We ran PBE0-D3(BJ)//ωB97X-D3(BJ) on the gas-phase dissociation GeH(NMe2)2 → GeH(NMe2) + NMe2 (remark: not checked against measurements) and found that its bond dissociation energy at 0 K is 1.28 eV.